Crystal, Space group, Functional, Remark, Net moment [μB per atom]
Mn5Fe3N2, I4/mmm, GGA-PBEsol, doubtful, 0.54
InGa3TiSb5, R3m, TASK, -, 0.10